Simulation summary

Crystal; System; Theory; Remark; Result
Si(111) surface with each topmost Si atom bonded to one H atom; etch step (*Si)SiHCl2 + HF(g) + H2O(g) → *SiH + H2O(g) + SiHCl2F(g) (HF breaking the last Si-Si back bond, with H2O as the proton's relay), 1.15 nm² cell; HSE06-D3(BJ)//r²SCAN+rVV10; its k-points omit Γ, so the gap may be too wide; "theoretical initial thin-slab band gap including surface states 1.85 eV; E_HOMO (slab, before reaction, vs. vacuum) -5.60 eV; E_LUMO (slab, before reaction, vs. vacuum) -3.74 eV; theoretical E_gap (thin slab, incl. surface states, TS) 1.86 eV; theoretical gap between the highest occupied and lowest unoccupied levels of the thin slab, surface states included, after the step and loss of any gaseous product 1.85 eV; position of the slab's highest occupied electronic level after the step and loss of any gaseous product (vacuum level set to zero) -5.29 eV"
α-quartz SiO2(0001) with 9.7 geminal silanols per nm²; "etch step (*O)Si(OH)3 + H2O(g) + NH3(g) → *OH + NH3(g) + Si(OH)4(g) (H2O breaking the last Si-O back bond, with NH3 as the proton's relay; once the site has reacted with 1 H2O), 1.44 nm² cell"; HSE06-D3(BJ)//r²SCAN+rVV10; -; "theoretical initial thin-slab band gap including surface states 7.48 eV; E_HOMO (slab, before reaction, vs. vacuum) -8.87 eV; E_LUMO (slab, before reaction, vs. vacuum) -1.38 eV"
bare β-Si3N4(0001); etch step CF3I(g) → CF2 (on 1 N) + F (on 1 Si) + I (on 1 Si) (CF3I breaking its C-I bond), 1.50 nm² cell; HSE06-D3(BJ)//r²SCAN+rVV10; the surface is metastable, as it has a lower form; "theoretical initial thin-slab band gap including surface states 3.77 eV; E_HOMO (slab, before reaction, vs. vacuum) -6.76 eV; E_LUMO (slab, before reaction, vs. vacuum) -2.99 eV; theoretical E_gap (thin slab, incl. surface states, TS) 1.34 eV; theoretical band gap of the thin slab with adsorbed products, including surface states 3.22 eV"
AlN(0001) (top-layer Al sites: 75% Al-NH₂, 25% Al-NH₃); etch step *Al + *NH2 + HF(g) + H2O(g) → *Al-F + H2O(g) + NH3(g) (HF turning NH2 into NH3, with H2O as the proton's relay), 1.00 nm² cell; HSE06-D3(BJ)//r²SCAN+rVV10; "one edge is a state of the slab's back; the polar slab has an unscreened field"; "theoretical initial thin-slab band gap including surface states 3.42 eV; E_HOMO (slab, before reaction, vs. vacuum) -5.89 eV; E_LUMO (slab, before reaction, vs. vacuum) -2.47 eV; theoretical gap between the highest occupied and lowest unoccupied levels of the thin slab, surface states included, after the step and loss of any gaseous product 3.25 eV; position of the slab's highest occupied electronic level after the step and loss of any gaseous product (vacuum level set to zero) -6.06 eV; lowest unoccupied orbital energy ε_LUMO of the slab relative to E_vac (post-step, any volatile product removed) -2.81 eV"